Simulation summary

amorphous multicomponent oxide with In, Ga and Zn cations in a mole ratio of 3:2:1, In atom (bonded to 5 O and 1 H; to 6 O without the defect; 1.96 Å from the defect) at an O vacancy holding one H (charge +1; as H on metal; the missing O was bonded to 1 In, 2 Ga and 1 Zn; nearest metals Ga at 1.8 Å, In at 2.0 Å, Ga at 2.6 Å, Zn at 3.1 Å and Ga at 3.2 Å); r2SCAN meta-GGA (remark: not checked against measurements; a learned potential made the glass; without the cell's charged background, about 0.2 eV higher per unit of positive charge; with the core hole its sign may differ); In 1s BE shift (initial state only) vs. mean In BE of the defect-free film 0.42 eV; In 1s BE shift (initial state only, same atom, defective minus pristine) 0.45 eV
amorphous multicomponent oxide with In, Ga and Zn cations in a mole ratio of 5:1:3, In atom (bonded to 6 O and 1 H; to 5 O without the defect; 1.92 Å from the defect) at an O vacancy holding one H (charge +1; as H on metal; the missing O was bonded to 2 In and 2 Zn; nearest metals In at 1.9 Å, Zn at 2.0 Å, Zn at 2.4 Å, In at 2.6 Å and Ga at 3.5 Å); r2SCAN meta-GGA (remark: not checked against measurements; a learned potential made the glass; without the cell's charged background, about 0.2 eV higher per unit of positive charge; with the core hole its sign may differ); In 1s BE shift (initial state only) vs. mean In BE of the defect-free film 0.04 eV; In 1s BE shift (initial state only, same atom, defective minus pristine) 0.37 eV
amorphous multicomponent oxide with In, Ga and Zn cations in a mole ratio of 5:1:6, In atom (bonded to 5 O; 3.58 Å from the defect) at interstitial H (charge -1; as a hydroxyl; nearest metals Zn at 2.5 Å, Zn at 2.6 Å, Ga at 2.6 Å, Zn at 2.7 Å and Zn at 3.0 Å); r2SCAN meta-GGA (remark: not checked against measurements; a learned potential made the glass; it may ionize in a larger cell; metals trap two of the electrons, and in HSE06 such forms are almost never as stable as charge +1; includes a lasting rearrangement of the glass; without the cell's charged background, about 0.2 eV higher per unit of positive charge; with the core hole its sign may differ); In 1s BE shift (initial state only) vs. mean In BE of the defect-free film -0.59 eV; In 1s BE shift (initial state only, same atom, defective minus pristine) -0.08 eV
amorphous indium-zinc oxide (5:1 In:Zn), In atom (bonded to 5 O; to 6 O without the defect; 3.68 Å from the defect) at interstitial H (charge -1; as H on metal; nearest metals In at 1.9 Å, In at 2.0 Å, In at 2.9 Å, In at 3.1 Å and In at 3.3 Å); r2SCAN meta-GGA (remark: not checked against measurements; a learned potential made the glass; usually not the lowest form at this charge; includes a lasting rearrangement of the glass; without the cell's charged background, about 0.2 eV higher per unit of positive charge; with the core hole its sign may differ); In 1s BE shift (initial state only) vs. mean In BE of the defect-free film 0.35 eV; In 1s BE shift (initial state only, same atom, defective minus pristine) 0.35 eV
amorphous In-Ga oxide (In:Ga = 1:2), In atom (bonded to 6 O; to 5 O without the defect; 3.69 Å from the defect) at an O vacancy holding two H (charge 0; as two H on metals; the missing O was bonded to 1 In and 2 Ga; nearest metals Ga at 2.0 Å, Ga at 2.2 Å, In at 2.3 Å, Ga at 2.8 Å and Ga at 3.5 Å); r2SCAN meta-GGA (remark: not checked against measurements; a learned potential made the glass; with the core hole its sign may differ); In 1s BE shift (initial state only) vs. mean In BE of the defect-free film 0.01 eV; In 1s BE shift (initial state only, same atom, defective minus pristine) 0.00 eV
amorphous indium-zinc oxide (2:1 In:Zn), In atom (bonded to 6 O; 3.75 Å from the defect) at an O vacancy (charge +2; the missing O was bonded to 4 In; nearest metals In at 2.1 Å, In at 2.3 Å, In at 2.5 Å, In at 2.6 Å and In at 3.3 Å); r2SCAN meta-GGA (remark: not checked against measurements; a learned potential made the glass; without the cell's charged background, about 0.2 eV higher per unit of positive charge; with the core hole its sign may differ); In 1s BE shift (initial state only) vs. mean In BE of the defect-free film 0.17 eV; In 1s BE shift (initial state only, same atom, defective minus pristine) 0.23 eV